Calculated properties

Within BEEF-vdW, TiS (space group Pnma) (on the lattice of TiSe) is found to have a computed VBM–CBM gap of 0.00 eV. PbSn2ZnS4 (space group No. 8) was studied in PBEsol+U, where its me* equals 0.40 mₑ. glaserite-type K3LuV2O8 was studied in DD-r2SCANH, where its computed VBM–CBM gap equals 6.61 eV. V6Pd2CuAu (space group No. 38) ([001] axis strained uniaxially by -2%) was studied in PBEsol, where its lowest zone-center optical phonon frequency (negative if imaginary) equals 66.32 1/cm. CaAg3Ge (space group No. 99) was studied in PBEsol (remark: without LO-TO splitting), where its maximum zone-center phonon frequency (no LO-TO splitting) equals 224 1/cm. TiNb5 (space group No. 65) (external pressure of 2.5 GPa) was studied in r2SCAN, where its average DOS within approximately ±0.2 eV of the Fermi level equals 1.444 states/eV per atom. Within HSE06, Ga4PN2Sb (space group R3m) (remark: doubtful: the cells may differ in a second way, such as a distortion that only some of them made, so their differences needn't come from the stated change) is found to have an average DOS within approximately ±0.2 eV of the Fermi level of 0.166 states/eV per atom. Ni2VPO7 (space group No. 8) was studied in r2SCAN, where its mean atomic volume equals 11.0 A^3/atom. Within PBEsol, TiTa3Nb2C6 (space group P3m1) (remark: without LO-TO splitting) is found to have a maximum zone-center phonon frequency (no LO-TO splitting) of 689 1/cm. Hf4Nb4NiPd3 (space group No. 107) was studied in PBEsol, where its computed VBM–CBM gap equals 0.00 eV. RbScZnBr6 (space group No. 149) was studied in r2SCAN, where its lowest zone-center optical phonon frequency (negative if imaginary) equals 43.20 1/cm, its ε∞ (isotropic average) equals 3.130, its long-wavelength index of refraction (isotropic average) equals 1.769 and its birefringence Δn (ne − no) equals -0.184. ZnCdSn2P3As (space group No. 1) (+2% biaxial strain in (001), no Poisson relaxation) was studied in PBEsol, where its energy difference ΔE with respect to the unstrained lattice equals 8.378 meV atom⁻¹ and its mean in-plane stress (negative in compression) equals 2.644 GPa. Within PBEsol, CoNiB2 (space group No. 31) (remark: without LO-TO splitting) is found to have a maximum zone-center phonon frequency (no LO-TO splitting) of 773 1/cm. Within HSE06, WZrSi2 (space group No. 11) is found to have an average DOS within approximately ±0.2 eV of the Fermi level of 0.213 states/eV per atom. SrBi2HfO6 (space group R3) was studied in PBEsol, where its lowest zone-center optical phonon frequency (negative if imaginary) equals 75.01 1/cm. TaTi2N3 (space group No. 186) (lattice parameters set to TaW2N3 values) was studied in MS1, where its magnetization M equals 0.17 μB per atom. V2MoAl (space group No. 40) was studied in r2SCAN+SOC, where its enthalpy of formation equals -0.23 eV atom⁻¹. Within HSE06, Pb6HfO8 (space group No. 225) is found to have a computed direct band gap of 0.818 eV. Ce2Mn2SiGe (space group P4mm) was studied in HSE06, where its average DOS within approximately ±0.4 eV of the Fermi level equals 0.729 states/eV per atom and its ΔH_mix relative to CeMnSi (P4/nmm) and CeMnGe (P4/nmm) equals 3.036 meV atom⁻¹. Within AM05, Cs2SeN2 (space group No. 166) is found to have an elastic modulus C13 of 6.88 GPa, an elastic modulus C33 of 32.73 GPa, an elastic modulus C44 of 8.47 GPa, a VRH Poisson's ratio of 0.255, a longitudinal sound velocity vl (polycrystalline) of 2.490 km s⁻¹ and a polycrystalline transverse sound velocity of 1.427 km s⁻¹. TaVSi2P2 (space group P4mm) was studied in PET-OMat-S (machine-learned potential), where its elastic modulus C44 equals 101.6 GPa, its VRH Poisson's ratio equals 0.220, its longitudinal sound velocity vl (polycrystalline) equals 6.962 km s⁻¹, its polycrystalline transverse sound velocity equals 4.170 km s⁻¹ and its ΘD (elastic) equals 565.9 K. Within r2SCAN0, SrCaSc4O8 (space group F-43m) is found to have a computed VBM–CBM gap of 6.55 eV. PtNbSe4 (space group P2/m) was studied in GFN1-xTB (tight binding), where its computed VBM–CBM gap equals 0.00 eV. Within PET-MAD-S 1.6 (machine-learned potential), ordered PbGe0.25Sn0.75 (space group No. 35) ([001] axis strained uniaxially by +3.6%) is found to have an energy difference ΔE with respect to the unstrained lattice of 4.342 meV atom⁻¹ and a σ (uniaxial, tension positive) of 1.076 GPa. Ru3RhAl4 (space group No. 65) was studied in PBEsol (remark: without LO-TO splitting), where its maximum zone-center phonon frequency (no LO-TO splitting) equals 360 1/cm. Sb3O4Br (space group No. 123) was studied in mTASK, where its harmonic average of the effective mass of holes over crystal directions equals 1.313 mₑ and its median energy of optical excitations equals 6.894 eV. Within MVS, ZrMo3Ge2 (space group No. 107) (lattice parameters set to ZrTi3Ge2 values) is found to have an average DOS within approximately ±0.2 eV of the Fermi level of 0.890 states/eV per atom. Sr6GeO8 (space group Fm-3m) was studied in PET-OMat-S+D3(BJ) (machine-learned potential), where its incompressibility equals 92 GPa. LuNiGa (space group No. 187) was studied in AM05, where its enthalpy of formation equals -0.58 eV atom⁻¹. Within PBEsol+SOC, Cu4MnSe4 (space group I-42m) is found to have a magnetization M of 0.33 μB per atom. Ta4Au (space group I4/m) was studied in r2SCAN, where its lattice parameter a equals 7.151 angstrom, its c-axis lattice parameter equals 3.491 angstrom, its density equals 17.13 g/cm3, its mean nearest-neighbor separation equals 2.834 angstrom, its shortest Au–neighbor distance in the first coordination shell equals 2.896 angstrom and its longest Au–neighbour distance in the first coordination sphere equals 3.491 angstrom. Mo3Rh2Co (space group P-6m2) was studied in r2SCAN, where its density equals 10.85 g/cm3, its mean nearest-neighbor separation equals 2.674 angstrom, its lattice parameter a equals 2.731 angstrom, its c-axis lattice parameter equals 13.09 angstrom and its average Co-site bond length (12 nearest neighbors) equals 2.676 angstrom.